Calculated properties

We ran r2SCAN+rVV10 on a surface Ge atom (bonded to H, 2 Ge and Si, and to Mo of the adsorbate; 1.7 Å below the adsorbate-free surface's top heavy atom) beside reacted MoO2Cl2 (split into Cl2MoO (on Ge and H) and O (on Ge and Si)) on (100) surface of Si0.5Ge0.5 with each dimer capped by OH at silicon and H at germanium, the groups alternating sides along the row (adsorption density 0.82 nm⁻²) (remark: one random arrangement of the alloy; other products may be lower) and found that its bond length Ge-H is 1.79 Å, its shortest bond length Ge-Ge is 2.40 Å, its longest bond length Ge-Ge is 2.42 Å, its bond length Ge-Si is 2.45 Å and its bond length Ge-Mo (to the adsorbate) is 2.63 Å.